First-principles data

| compound | system | functional | remark | mean octahedron–anion–octahedron bond angle [deg] | maximum deviation of the cell angles from 90° [deg] |
|---|---|---|---|---|---|
| perovskite CaTiO₃ with 1 K at Ca sites and 1 Ta at Ti sites among 8 formula units | one SQS realization, zero-stress geometry, s.g. P1, a ≤ b ≤ c in pseudocubic notation | DFT (PBEsol) | not checked against measurements; the perovskite cell's tilts and polarity may come from its cation order | 155.7 | 0.9 |